Calculations on orthorhombic NbVO4 (space group Cmmm, No. 65) (+1.5% uniaxial strain along [001]) with WC yield a D(E) averaged from about 0.2 eV below to about 0.2 eV above EF of 0.642 states/eV per atom, a spin polarisation near the Fermi level of 90.91 % and a max. atomic spin moment ms of 1.678 μB.

With r²SCAN, we obtain for TiGe (space group F-43m) an average volume per atom of 24.7 Å^3/atom.